First-principles data

O1 Se8 Te3 [C2] by HSE06 → calculated band gap 0.95 eV
Ag1 Al1 Hg2 Se4(100) [I-42m], 12.0 Å thick layer by r2SCAN → surface energy 0.31 J/m²
L12 TiPt3 [Pm-3m], Nb substituting for Ti, 1 in 8 by r2SCAN → density of states within about 0.4 eV of the Fermi level 0.827 states/eV per atom
Br1 La5 Sb3 [P63/mcm], neutral vacancy on the lanthanum sublattice (8-fold site), 36 atoms/cell by r2SCAN → density of states within about 0.4 eV of the Fermi level 0.724 states/eV per atom
MgHfBi [I4/mmm], Zr substituting for Hf, 1 in 10 by mBEEF → density of states within about 0.4 eV of the Fermi level 0.431 states/eV per atom
Ca2 H4 Pd1 [I4/mmm] by HSE06 → calculated widest gap near the Fermi level 0.621 eV, calculated gap between filled and empty levels 0.621 eV
Ir1 La3 Ni2 Sn3(10-10) [P-62m], 19.2 Å thick layer by r²SCAN+rVV10 → work function 2.74 eV
Ge1 O2 [Pna21] by r2SCAN → calculated smallest direct gap 4.515 eV; vs observed: Ge1 O2 (rutile, P42/mnm): band gap = 4.68 eV
Ir1 Mg2 Zn2(100) [C2/c], 9.1 Å thick layer by HSE06 → density of states within about 0.2 eV of the Fermi level 0.327 states/eV per atom
Ge1 Si1 Ta2 V2 [P4mm], zirconium substitutional on tantalum (next to 4 Ge and 1 Si), 1 out of 8 by PBEsol → density of states within about 0.4 eV of the Fermi level 0.536 states/eV per atom
Ba2 Hf1 Nb1 O6 [I4/mmm] by r²SCAN-L → density of states within about 0.4 eV of the Fermi level 0.262 states/eV per atom
Ga3Bi2SbSe6Te3 [P31m] by r²SCAN+D3(BJ) → formation energy -0.35 eV per atom